Computed values

formula, system, method, result
gaseous GeH2(OH2), -, PBE0-D3(BJ), shortest centre–ligand Ge–H bond length 1.590 angstrom; maximum centre–ligand Ge–H bond distance 1.600 angstrom; Ge-O bond length (central atom to ligand) 2.242 angstrom; IAO partial charge of the central Ge atom 0.08 e; atoms-in-molecules (AIM) charge of the central Ge atom 0.80 e
gaseous GeH3(NCO)⁻, "doublet, anion of: (isocyanato)germane", ωB97X-D3(BJ), minimum center–ligand bond length r(Ge–H) 1.556 angstrom; max. central atom-ligand distance d(Ge-H) 1.631 angstrom; Ge–N distance 2.261 angstrom; minimum bond angle θ(H–Ge–H) 101 deg; maximum H-Ge-H angle 105 deg; smallest H–Ge–N bond angle 92 deg
gaseous GeH3(NH2), name: aminogermane, ωB97X-D3(BJ), minimum center–ligand bond length r(Ge–H) 1.533 angstrom; max. central atom-ligand distance d(Ge-H) 1.544 angstrom; Ge–N distance 1.843 angstrom; minimum bond angle θ(H–Ge–H) 109 deg; maximum H-Ge-H angle 111 deg; smallest H–Ge–N bond angle 107 deg